Calculated properties

formula, space group, case, method, maximum distance from Si to its first-shell neighbors [angstrom], lattice strain Δd/d0 of the (001) planes [%]
orthorhombic ZrTiSi2, Pmn21, -3% biaxial strain in the (001) plane, DFT-PBE, 2.916, 1.635